Simulation summary

Crystal & Case & Method & r(Mn–C) of the scissile bond [Å] & MBO(Mn–C) for the bond broken during the reaction & r(Al–Cl) of the scissile bond [Å] & MBO(Al–Cl) for the bond broken during the reaction & r(Mn–Cl) for the bond made in the reaction [Å] & Mayer bond order of the Mn–Cl bond formed in the reaction \\
\hline
intermediate of the gas-phase ligand exchange MnCp2 + AlCl3 → MnCpCl + AlCpCl2 & sextet, with both the old and the new bonds & ωB97X-D3(BJ) & 2.51 & 0.42 & 2.19 & 0.81 & 2.50 & 0.44 \\